hybrid DFT (HSE06) predicts that the Al(B)–V(N) complex in h-boron nitride (at the measured lattice, charge 0, spin 1/2, about C2 symmetry, nucleus: N with 2 B at 1.41 to 1.43 Å and 1 Al at 1.79 Å, 2.9 Å from the atom with the most spin, mean of 2 alike) has a smallest-magnitude principal value of the ¹⁴N hyperfine tensor of 2.12 MHz, a principal component of A(¹⁴N) with the second-largest magnitude of 2.25 MHz, a largest-magnitude principal value of the ¹⁴N hyperfine tensor of 4.03 MHz and a core contribution to A_iso(¹⁴N) of -0.41 MHz.
hybrid DFT (HSE06) gives the Ca(Ga)–Ge(Ga) complex in gallium nitride (charge +1, spin 1/2, about C1 symmetry, nucleus: N with 4 Ga at 1.92 to 1.96 Å, 2.88 Å from the atom with the most spin) a smallest-magnitude principal value of the ¹⁴N hyperfine tensor of 0.71 MHz, a principal component of A(¹⁴N) with the second-largest magnitude of 0.72 MHz, a largest-magnitude principal value of the ¹⁴N hyperfine tensor of 10.9 MHz and a core contribution to A_iso(¹⁴N) of -3.36 MHz.
hybrid DFT (HSE06) predicts that Al on Si's site next to Ti on Si's site in β-Si3N4 (space group P63/m) (charge 0, spin 1/2, about C1 symmetry, nucleus: N with 3 Si at 1.74 to 1.76 Å, 2.86 Å from the atom with the most spin) has a smallest-magnitude principal value of the ¹⁴N hyperfine tensor of 0.37 MHz, a principal component of A(¹⁴N) with the second-largest magnitude of 0.37 MHz, a largest-magnitude principal value of the ¹⁴N hyperfine tensor of 16.4 MHz and a core contribution to A_iso(¹⁴N) of -5.21 MHz.
hybrid DFT (HSE06) gives a Se(N) center in aluminum nitride (charge 0, spin 1/2, about Cs symmetry, nucleus: N with 4 Al at 1.88 to 1.89 Å, 1.89 Å from the atom with the most spin) a smallest-magnitude principal value of the ¹⁴N hyperfine tensor of 23.6 MHz, a principal component of A(¹⁴N) with the second-largest magnitude of 23.7 MHz, a largest-magnitude principal value of the ¹⁴N hyperfine tensor of 27.5 MHz and a core contribution to A_iso(¹⁴N) of -0.62 MHz.